Task: estimate the PBEsol on r²SCAN+rVV10 geometries result for a perovskite-type SrTiO₃/LaScO₃ superlattice with (001) interfaces (1/1 superlattice, fully relaxed, space group Pc, pseudocubic axes with a ≤ b) (remark: not checked against measurements).
Answer: mean Born effective charge of Sr along a 2.52 e, mean Born effective charge of Sr along b 2.52 e, mean Born effective charge of Sr along c 2.84 e, mean Born effective charge of La along a 4.28 e, mean Born effective charge of La along b 4.28 e and mean Born effective charge of La along c 3.86 e